According to hybrid DFT (HSE06), TiO4Se (Pnma) has a computed minimum direct band gap of 4.11 eV.

According to DFT (r2SCAN), Hf2Lu4C5 (P-3m1) has a formation energy of -0.63 eV per atom.